Computed values

[derived from perturbation theory for the dielectric response (r2SCAN)] LiAu2PS4 [No. 23]: difference between the in-plane principal refractive indices = 0.074
[derived from perturbation theory for the dielectric response (r2SCAN)] BiBr2F [Immm]: difference between the in-plane principal refractive indices = 0.644
[derived from perturbation theory for the dielectric response (r2SCAN)] LiBr·H2O [No. 51]: difference between the in-plane principal refractive indices = 0.059
[derived from perturbation theory for the dielectric response (r2SCAN)] LiBr3·2H2O [No. 1]: difference between the in-plane principal refractive indices = 0.433
[derived from perturbation theory for the dielectric response (r2SCAN)] Mg(SCN)2 [No. 12]: difference between the in-plane principal refractive indices = 0.401
[derived from perturbation theory for the dielectric response (r2SCAN)] ZrTeS2 [No. 11]: difference between the in-plane principal refractive indices = 1.294
[derived from perturbation theory for the dielectric response (r2SCAN)] GaS [No. 12]: difference between the in-plane principal refractive indices = 0.107
[derived from perturbation theory for the dielectric response (r2SCAN)] InTeI [No. 14]: difference between the in-plane principal refractive indices = 0.112